Relaxed structures from a DFT study of these cases:
- the reaction Cu* + TMEDA(g) → Cu(TMEDA)* (TMEDA = tetramethylethylenediamine) at a top Cu atom (originally bonded to 3 Br) on CuBr(110)
- the reaction Cu(TMEDA)* + Br* → Cu vacancy + CuBr(TMEDA)(g) (TMEDA = tetramethylethylenediamine) at a top Cu atom (originally bonded to 3 Br) on CuBr(110)
- the reaction Cu* + Br* → Cu vacancy + CuBr(g) at a top Cu atom (originally bonded to 3 Br) on CuBr(110)
- the reaction Cu* + Br* + TMEDA(g) → Cu vacancy + CuBr(TMEDA)(g) (TMEDA = tetramethylethylenediamine) at a top Cu atom (originally bonded to 3 Br) on CuBr(110)
- the vacancy left by removing a top Cu atom (originally bonded to 3 Br) and 1 Br on CuBr(110)
- the etch reaction CuBr(s) + TMEDA(g) → CuBr(TMEDA)(g) (TMEDA = tetramethylethylenediamine) of bulk CuBr (F-43m)
- a top Cu atom (originally bonded to 3 Br) carrying 1 TMEDA (TMEDA = tetramethylethylenediamine) on CuBr(110)

They can include metastable forms and reference structures, such as a clean host or a free molecule. Learned potentials proposed many of the starting structures, and made any amorphous part.

A slab (Br40C6Cu40H16N2), relaxed in r2SCAN+rVV10 with the first 32 atoms held:
104
Lattice="13.7545 0 0 -4.5849 12.9679 0 0 0 27.5" pbc="T T F"
Br 12.509 0.682 6.001
Br 8.112 4.188 6
Br 3.34 7.166 6
Br -1.058 10.672 6
Br 5.654 1.017 6.257
Br 0.927 4.056 6.256
Br 10.239 7.501 6.258
Br 5.511 10.54 6.257
Cu -0.863 2.715 7.127
Cu 6.324 3.15 7.13
Cu 3.722 9.199 7.128
Cu -2.846 9.634 7.13
Cu 1.683 6.084 7.401
Cu 8.579 6.111 7.401
Cu -0.591 12.595 7.401
Cu 6.267 12.568 7.402
Cu 2.363 3.638 8.086
Cu 11.112 6.285 8.086
Cu 6.948 10.123 8.087
Cu 1.942 12.769 8.086
Cu 13.3 0.206 8.176
Br 8.934 0.932 8.152
Br 2.099 0.992 8.151
Cu 8.824 3.6 8.175
Cu 4.132 6.69 8.175
Br -0.235 7.415 8.151
Br 6.684 7.476 8.151
Cu -0.346 10.084 8.175
Br 11.373 3.94 8.522
Br 4.661 4.174 8.522
Br 2.203 10.424 8.522
Br 9.246 10.658 8.523
Cu 7.975 6.397 9.831
Cu 3.443 0.052 9.879
Cu 10.318 0.122 9.909
Cu 1.103 6.51 9.889
Br 1.111 4.079 10.245
Br 10.24 7.311 10.219
Br 5.705 10.605 10.211
Br 5.725 0.821 10.266
Br 3.354 7.349 10.344
Br 12.599 0.871 10.357
Br 8.006 4.022 10.387
Br -1.226 10.583 10.352
Cu 5.69 3.214 10.701
Cu -1.163 3.326 10.741
Cu 10.277 9.714 10.729
Cu 3.48 9.79 10.774
Br 2.317 0.927 12.027
Br -0.15 7.218 12.081
Br 6.944 7.214 12.058
Br 9.278 0.621 12.199
Cu 5.895 9.407 12.278
Cu -4.456 12.881 12.327
Cu 6.904 0.644 12.436
Cu 1.925 3.472 12.429
Br 4.353 4.311 12.365
Cu 11.05 6.822 12.42
Br 1.962 10.734 12.385
Br 11.2 4.25 12.451
Cu 4.585 7.041 12.527
Cu -0.358 9.638 12.468
Br 8.924 10.526 12.5
Cu 8.549 2.81 12.554
Cu 6.105 2.931 13.234
Cu -2.862 9.306 13.193
Cu -0.483 3.46 13.27
Cu 3.62 9.296 13.304
Cu 1.137 5.753 13.417
Cu 8.632 6.326 13.521
Cu -0.891 12.68 13.495
Br 12.688 1.086 14.029
Br 3.022 7.207 14.317
Br 5.555 0.899 14.41
Br 7.894 4.192 14.362
Br 5.541 10.369 14.408
Br -1.228 10.58 14.489
Br 10.395 7.382 14.648
Br 1.342 3.83 14.755
Cu 6.758 12.349 15.073
H 8.431 0.679 15.316
H 10.153 2.286 15.536
H 9.713 11.138 15.648
H 8.012 9.588 16.207
H 3.897 12.122 16.208
H -4.139 12.822 16.175
C 8.71 0.218 16.263
N 10.149 0.413 16.48
C 10.426 1.856 16.5
C 9.404 11.793 16.463
H 11.486 2.041 16.66
N 7.963 11.626 16.693
C 7.71 10.221 17.04
H 8.117 0.679 17.067
H 6.65 10.052 17.219
H 9.843 2.351 17.29
H -3.772 11.535 17.362
H 12.601 0.513 17.633
C 5.999 12.739 17.734
H 5.485 11.777 17.805
C 7.505 12.526 17.769
H 8.28 9.935 17.936
H 10.278 0.37 18.606
H 7.799 12.135 18.755

A slab (Br40C6Cu40H16N2), relaxed in r2SCAN+rVV10 with the first 32 atoms held:
104
Lattice="13.7545 0 0 -4.5849 12.9679 0 0 0 27.5" pbc="T T F"
Br 12.509 0.682 6.001
Br 8.112 4.188 6
Br 3.34 7.166 6
Br -1.058 10.672 6
Br 5.654 1.017 6.257
Br 0.927 4.056 6.256
Br 10.239 7.501 6.258
Br 5.511 10.54 6.257
Cu -0.863 2.715 7.127
Cu 6.324 3.15 7.13
Cu 3.722 9.199 7.128
Cu -2.846 9.634 7.13
Cu 1.683 6.084 7.401
Cu 8.579 6.111 7.401
Cu -0.591 12.595 7.401
Cu 6.267 12.568 7.402
Cu 2.363 3.638 8.086
Cu 11.112 6.285 8.086
Cu 6.948 10.123 8.087
Cu 1.942 12.769 8.086
Cu 13.3 0.206 8.176
Br 8.934 0.932 8.152
Br 2.099 0.992 8.151
Cu 8.824 3.6 8.175
Cu 4.132 6.69 8.175
Br -0.235 7.415 8.151
Br 6.684 7.476 8.151
Cu -0.346 10.084 8.175
Br 11.373 3.94 8.522
Br 4.661 4.174 8.522
Br 2.203 10.424 8.522
Br 9.246 10.658 8.523
Cu 8.006 6.402 9.821
Cu 10.272 0.157 9.935
Cu -1.174 12.913 9.855
Cu 0.967 6.52 9.981
Br 5.683 10.639 10.187
Br 5.695 0.819 10.252
Br 1.094 4.106 10.25
Br 3.31 7.298 10.343
Br 10.288 7.267 10.254
Br 12.584 0.828 10.365
Br 7.97 4.031 10.372
Br -1.254 10.524 10.373
Cu 5.637 3.213 10.733
Cu 10.175 9.655 10.714
Cu -1.123 3.242 10.779
Cu 3.751 9.543 11.102
Br 2.378 0.957 12.005
Br 6.971 7.252 12.043
Br -0.107 7.411 12.135
Br 9.325 0.714 12.218
Cu 6.974 0.895 12.34
Cu 6.225 9.617 12.282
Br 11.228 4.195 12.449
Br 4.311 4.323 12.391
Cu 11.17 6.733 12.441
Br 8.792 10.612 12.381
Cu 0.09 0.704 12.515
Cu 1.828 3.44 12.458
Cu 4.596 7.354 12.451
Cu -0.037 10.018 12.492
Br 2.233 10.766 12.494
Cu 8.69 2.958 12.569
Cu 6.194 3.112 13.24
Cu -0.612 2.998 13.333
Cu 10.178 8.938 13.26
Cu -0.804 12.503 13.39
Cu 1.36 6.154 13.472
Cu 8.764 6.615 13.46
Cu 3.983 9.545 13.66
Br -1.621 10.477 14.211
Br 5.513 0.941 14.257
Br 7.949 4.358 14.335
Br 12.586 0.931 14.437
Br 3.275 7.325 14.437
Br 1.11 4.127 14.621
Br 6.054 10.357 14.587
Br 10.614 7.18 14.788
H 9.751 0.887 15.291
H 1.062 11.18 15.316
H 1.382 9.45 15.522
H 8.02 0.877 15.658
Cu 4.161 10.959 15.714
C 1.262 10.398 16.045
C 9.018 0.881 16.098
H 9.14 1.793 16.698
H 0.414 10.327 16.736
H 6.714 12.697 16.656
N 2.501 10.719 16.777
H 1.882 12.708 16.757
N 4.637 12.645 16.925
H 2.88 8.697 17.184
C 2.32 12.015 17.479
C 5.997 12.655 17.475
C 2.778 9.63 17.735
H 6.168 11.742 18.047
C 3.637 12.559 18.002
H 10.742 0.558 18.126
H 3.706 9.819 18.273
H 1.604 11.898 18.304
H 8.053 0.574 18.465
H 1.954 9.539 18.456
H 4.037 11.903 18.777

A slab (Br40C6Cu40H16N2), relaxed in r2SCAN+rVV10 with the first 32 atoms held:
104
Lattice="13.7545 0 0 -4.5849 12.9679 0 0 0 27.5" pbc="T T F"
Br 12.509 0.682 6.001
Br 8.112 4.188 6
Br 3.34 7.166 6
Br -1.058 10.672 6
Br 5.654 1.017 6.257
Br 0.927 4.056 6.256
Br 10.239 7.501 6.258
Br 5.511 10.54 6.257
Cu -0.863 2.715 7.127
Cu 6.324 3.15 7.13
Cu 3.722 9.199 7.128
Cu -2.846 9.634 7.13
Cu 1.683 6.084 7.401
Cu 8.579 6.111 7.401
Cu -0.591 12.595 7.401
Cu 6.267 12.568 7.402
Cu 2.363 3.638 8.086
Cu 11.112 6.285 8.086
Cu 6.948 10.123 8.087
Cu 1.942 12.769 8.086
Cu 13.3 0.206 8.176
Br 8.934 0.932 8.152
Br 2.099 0.992 8.151
Cu 8.824 3.6 8.175
Cu 4.132 6.69 8.175
Br -0.235 7.415 8.151
Br 6.684 7.476 8.151
Cu -0.346 10.084 8.175
Br 11.373 3.94 8.522
Br 4.661 4.174 8.522
Br 2.203 10.424 8.522
Br 9.246 10.658 8.523
Cu 3.439 0.005 9.85
Cu 7.987 6.438 9.849
Cu 10.264 0.053 9.914
Cu 1.09 6.488 9.894
Br 5.699 0.831 10.248
Br 1.091 4.071 10.245
Br 10.264 7.315 10.237
Br -1.239 10.575 10.349
Br 5.735 10.563 10.251
Br 12.569 0.848 10.353
Br 7.985 4.051 10.371
Br 3.366 7.319 10.37
Cu 5.672 3.233 10.712
Cu 12.556 3.297 10.677
Cu 10.226 9.705 10.741
Cu 3.543 9.728 10.866
Br -0.187 7.309 12.034
Br 2.397 0.781 12.114
Br 7.003 7.329 12.061
Br 9.257 0.63 12.153
Cu 1.975 3.17 12.334
Cu 6.89 0.662 12.377
Br 4.326 4.229 12.403
Cu 11.052 6.772 12.438
Br 1.987 10.718 12.405
Cu 0.069 0.376 12.476
Cu 8.623 2.859 12.513
Br 11.227 4.187 12.451
Cu 4.65 7.6 12.467
Cu -0.407 9.718 12.5
Cu 6.268 9.719 12.455
Br 8.981 10.709 12.48
Cu -0.536 2.865 13.082
Cu 6.151 2.937 13.216
Cu -2.958 9.308 13.218
Cu 3.901 9.81 13.435
Cu 8.613 6.317 13.515
Cu 1.488 6.554 13.456
Cu -0.691 12.597 13.597
Br 12.331 0.862 14.239
Br 1.14 4.266 14.304
Br 7.933 4.179 14.366
Br 5.705 0.877 14.455
Br 3.351 7.478 14.459
Br 10.399 7.362 14.648
Br -1.272 10.539 14.561
Br 5.791 10.475 14.617
Cu -0.131 2.435 15.456
H 2.799 1.194 15.664
H 10.787 3.797 15.941
H -3.516 12.615 16.103
H -1.205 5.344 16.228
H 2.805 2.795 16.412
C 2.567 1.745 16.577
H 10.857 2.193 16.677
C 11.104 3.243 16.825
N 1.137 1.595 16.877
C 0.83 0.165 17.032
N -1.198 3.393 16.994
C -0.878 4.821 17.127
H 13.524 0.019 17.229
H 0.196 4.966 17.23
H 3.191 1.351 17.391
H 10.558 3.627 17.698
H -3.167 12.695 17.85
H -1.388 5.256 17.999
C 0.775 2.357 18.089
H 1.321 3.302 18.054
H 12.486 1.682 18.175
C -0.722 2.627 18.162
H 1.099 1.827 18.997
H -0.956 3.152 19.1

A slab (Br40C6Cu40H16N2), relaxed in r2SCAN+rVV10 with the first 32 atoms held:
104
Lattice="13.7545 0 0 -4.5849 12.9679 0 0 0 27.5" pbc="T T F"
Br 12.509 0.682 6.001
Br 8.112 4.188 6
Br 3.34 7.166 6
Br -1.058 10.672 6
Br 5.654 1.017 6.257
Br 0.927 4.056 6.256
Br 10.239 7.501 6.258
Br 5.511 10.54 6.257
Cu -0.863 2.715 7.127
Cu 6.324 3.15 7.13
Cu 3.722 9.199 7.128
Cu -2.846 9.634 7.13
Cu 1.683 6.084 7.401
Cu 8.579 6.111 7.401
Cu -0.591 12.595 7.401
Cu 6.267 12.568 7.402
Cu 2.363 3.638 8.086
Cu 11.112 6.285 8.086
Cu 6.948 10.123 8.087
Cu 1.942 12.769 8.086
Cu 13.3 0.206 8.176
Br 8.934 0.932 8.152
Br 2.099 0.992 8.151
Cu 8.824 3.6 8.175
Cu 4.132 6.69 8.175
Br -0.235 7.415 8.151
Br 6.684 7.476 8.151
Cu -0.346 10.084 8.175
Br 11.373 3.94 8.522
Br 4.661 4.174 8.522
Br 2.203 10.424 8.522
Br 9.246 10.658 8.523
Cu 7.997 6.415 9.83
Cu 3.463 0.08 9.878
Cu 10.314 0.108 9.906
Cu 1.104 6.514 9.894
Br 1.086 4.088 10.242
Br 10.267 7.297 10.233
Br 5.703 10.594 10.218
Br 5.745 0.838 10.266
Br 3.361 7.359 10.348
Br -1.214 10.607 10.349
Br 12.604 0.844 10.367
Br 7.987 4.032 10.378
Cu 5.662 3.233 10.708
Cu 12.569 3.29 10.719
Cu 10.307 9.708 10.705
Cu 3.457 9.812 10.747
Br 2.339 0.964 12.013
Br -0.121 7.249 12.085
Br 6.966 7.213 12.058
Br 9.304 0.64 12.202
Cu 6.005 9.443 12.299
Cu -4.38 12.823 12.259
Cu 6.934 0.664 12.435
Cu 1.858 3.537 12.443
Br 11.18 4.214 12.436
Br 4.333 4.32 12.386
Cu 11.096 6.787 12.431
Br 1.972 10.745 12.394
Cu 8.569 2.84 12.534
Cu 4.594 7.05 12.499
Cu -0.359 9.66 12.472
Br 8.928 10.483 12.474
Cu 6.114 2.945 13.225
Cu -0.601 3.188 13.244
Cu -2.854 9.275 13.182
Cu 3.688 9.345 13.249
Cu 1.343 5.997 13.461
Cu 8.648 6.321 13.525
Cu -0.892 12.689 13.48
Br 12.831 0.919 14.103
Br 5.564 0.903 14.393
Br 7.895 4.192 14.367
Br 3.174 7.289 14.4
Br 5.585 10.371 14.431
Br -1.257 10.598 14.482
Br 1.155 3.984 14.675
Br 10.421 7.361 14.651
H 8.49 0.742 15.233
Cu 6.766 12.323 15.164
H 10.267 2.301 15.412
H 9.608 10.971 15.88
C 8.719 0.33 16.215
H 3.876 12.239 16.211
H -4.14 12.674 16.35
C 10.478 1.928 16.414
N 10.155 0.496 16.473
H 7.796 9.557 16.471
H 11.535 2.092 16.617
C 9.322 11.673 16.664
N 7.866 11.615 16.853
H 8.111 0.855 16.965
H 9.875 2.494 17.139
C 7.503 10.251 17.258
H 6.428 10.162 17.396
H -3.9 11.407 17.589
H 12.586 0.548 17.687
C 5.943 12.889 17.778
H 5.376 11.965 17.903
C 7.435 12.599 17.864
H 8.014 9.974 18.191
H 10.238 0.595 18.599
H 7.684 12.252 18.879

A molecule (BrC6CuH16N2), relaxed in r2SCAN+rVV10:
26
BrC6CuH16N2
Cu -1.174 -1.172 0.183
Br -2.82 -2.011 1.396
N 0.163 -0.781 -1.22
C -0.399 -0.952 -2.572
C 1.303 -1.702 -1.061
C 0.598 0.624 -1.044
C 0.873 0.961 0.414
N -0.283 0.648 1.246
C 0.071 0.375 2.633
C -1.318 1.675 1.179
H -0.721 -1.984 -2.697
H -1.262 -0.301 -2.691
H 0.35 -0.71 -3.34
H 2.086 -1.479 -1.8
H 1.719 -1.618 -0.06
H 0.955 -2.723 -1.2
H 1.493 0.822 -1.652
H -0.204 1.257 -1.428
H 1.72 0.376 0.778
H 1.166 2.02 0.486
H -0.821 0.036 3.159
H 0.477 1.264 3.141
H 0.811 -0.425 2.671
H -1.61 1.855 0.144
H -0.977 2.624 1.621
H -2.199 1.32 1.714
